Calculated properties

According to rev-vdW-DF2, atomic B adsorbed on Mo(110) precovered with 23.2 B per nm² (1.12 nm² cell) (remark: this method missed its lab check on clean surfaces) has a reaction energy of formation from gaseous BH₃ and gaseous H₂ of -1.86 eV and a change in E_ads with respect to the pristine surface (positive = less strongly bound) of -0.89 eV.